Simulation summary

With rev-vdW-DF2, we obtain for cubic Pd3In7 (Im-3m) (remark: doubtful) a density of states within about 0.4 eV of the Fermi level of 0.296 states/eV per atom. Calculations on monoclinic C4H6Te4 (P2_1/c) with LDA yield a density of states within about 0.4 eV of the Fermi level of 0.124 states/eV per atom. Calculations on orthorhombic Ca2Ni6Cu3Ag (Imm2) (under uniaxial strain of -1.5% in the [001] direction) with PBEsol yield a density of states within about 0.4 eV of the Fermi level of 0.982 states/eV per atom, an energy relative to the unstrained cell of 1.544 meV/atom and a uniaxial stress, positive in tension of -2.372 GPa. Calculations on cubic MgZrRuRh (F-43m) with HSE06 yield a density of states within about 0.4 eV of the Fermi level of 0.426 states/eV per atom. Calculations on rhombohedral ZnNiO2 (R3m) (uudd state) with WC yield a density of states within about 0.4 eV of the Fermi level of 0.718 states/eV per atom, a largest spin moment on one atom of 1.272 μB and an energy relative to the parallel start of 109.8 meV per Ni atom. Calculations on Ta2CrFe (Fm-3m) with v2-sregTM yield a density of states within about 0.4 eV of the Fermi level of 0.519 states/eV per atom. With AM05, we obtain for orthorhombic Ba3Al2GeSi (Imm2) a density of states within about 0.4 eV of the Fermi level of 0.519 states/eV per atom. Calculations on rhombohedral V3ZrS8 (R-3m) (cell parameters taken from Hf3ZrS8) with mTASK yield a density of states within about 0.4 eV of the Fermi level of 0.559 states/eV per atom, a spin polarisation near the Fermi level of 90.96 % and a largest spin moment on one atom of 1.786 μB. Calculations on orthorhombic Ir2Pb (Pnma) (cell parameters taken from Ir2Sn) with HSE06 yield a density of states within about 0.4 eV of the Fermi level of 0.338 states/eV per atom. With PBEsol, we obtain for Y3Pt4As4 (Immm) a density of states within about 0.4 eV of the Fermi level of 0.397 states/eV per atom. With r2SCAN, we obtain for monoclinic FeNi8Cu2 (C2/m) a density of states within about 0.4 eV of the Fermi level of 0.852 states/eV per atom, a spin polarisation near the Fermi level of -64.50 % and a largest spin moment on one atom of 3.082 μB. With r2SCAN, we obtain for tetragonal Ta5Nb3Mn4In4 (I4mm) a density of states within about 0.4 eV of the Fermi level of 0.642 states/eV per atom. With HSE06, we obtain for monoclinic V2RuIrRh8 (C2/m) (+3.6% [100]/[010] shear strain) a density of states within about 0.4 eV of the Fermi level of 0.615 states/eV per atom. Calculations on CsCl-type CoSi (Pm-3m) (spin-paired calculation) with LDA yield a density of states within about 0.4 eV of the Fermi level of 0.921 states/eV per atom. With HSE06, we obtain for trigonal Zr2SeS (P-3m1) a density of states within about 0.4 eV of the Fermi level of 0.296 states/eV per atom. Calculations on tetragonal Sc3IrZn2 (I4/mmm) (+1% biaxial strain parallel to (001)) with BEEF-vdW yield a density of states within about 0.4 eV of the Fermi level of 0.626 states/eV per atom.